DFT results

Formula; Symmetry; System; Functional; Remark; Formation energy per atom [eV per atom]
W₂Co₃Pt₄; #12; -; HSE06; doubtful: it includes the strain energy of another functional's geometry; -0.22
Cs6Ag3AuI2; C2; -; SevenNet-l3i5 (machine-learned potential); -; -0.55
Fe₂Al; #164; -; OFR2; doubtful: it includes the strain energy of another functional's geometry; -0.25
Pd₆Te₅S; #155; -; HSE06; -; -0.40
Co₂Ni₄Al₉; #146; -; TPSS; doubtful: it includes the strain energy of another functional's geometry; -0.53
Lu₂SnCl₂; #164; free-standing 2D crystal, 1 layer thick; PET-OMAD-S (machine-learned potential); doubtful: it includes the strain energy of another functional's geometry; -1.36
ZrNb₂CrC₄; #160; -; PBEsol; -; -0.49
BaRhSbO6; P312; -; PBEsol; -; -1.56
MgAg3Ga3; R-3m; -; PBEsol; -; -0.04
Cs₂CaZn₂S₄; #12; -; PBEsol; -; -1.30
Mn2ZnC; P63/mmc; -; optB86b-vdW; doubtful: it includes the strain energy of another functional's geometry; -0.10
Ti₄C₃Bi; #194; -; PBEsol; -; -0.77